DFT results

PBE0-D3(BJ)/SMD//B3LYP-D4 with no outer waters and a literature proton hydration energy run on ligand exchange [NbOCl(OH)3(H2O)]⁻ + H⁺ + Cl⁻ → [NbOCl2(OH)2(H2O)]⁻ + H2O in water (remark: not checked against measurements, and ωB97M-V/SMD's mean absolute error on binding constants is 8.1 log units) finished: base-10 logarithm of the equilibrium constant at 25 °C = 10.0
PBEsol (partly with r2SCAN force constants) + T-matrix and Boltzmann transport run on α-aluminium oxide (No. 167), silicon in an interstitial position, charge +4, no free-carrier scattering, averaged over directions (remark: the same calculation in r2SCAN missed its lab check on dopants that give free carriers; the defect's scattering is probably a little low) finished: lattice thermal conductivity (LTC) with 1 × 10^17 defects/cm^3 at T = 300 K = 36.4 W m⁻¹ K⁻¹, κ_lat(300 K) at a defect concentration of 1×10¹⁸ cm⁻³ = 36.3 W m⁻¹ K⁻¹, κ_ph (T = 300 K, n_def = 1 × 10¹⁹ cm⁻³) = 34.7 W m⁻¹ K⁻¹, phonon thermal conductivity at 300 K and a defect density of 1 × 10²⁰ cm⁻³ = 26.2 W m⁻¹ K⁻¹, lattice thermal conductivity κ_L (300 K, 1e21 defects/cm³) = 13.3 W m⁻¹ K⁻¹